Simulation summary

r2SCAN ΔSCF on r2SCAN+rVV10 geometries predicts that a surface Rh atom (bonded to 9 Rh, and to O of the adsorbate; 0.1 Å above the adsorbate-free surface's top heavy atom; one of 4 alike) beside reacted H2O2 (split into O (on Rh) and H2O (on Rh)) on pristine Rh(111) (adsorbed at a surface density of 1.01 × 10¹⁴ per cm²) (remark: other products may be lower) has a Rh 3d5/2 core-electron binding energy (CEBE) from E_F on a scale anchored to one measured line of 307.13 eV, a Rh 3d5/2 BE shift from the substrate signal of -0.09 eV, an initial-state component of the Rh 3d5/2 binding energy shift with respect to the substrate line of -0.23 eV and a final-state (screening) contribution to the Rh 3d5/2 binding energy shift from the substrate line of 0.14 eV.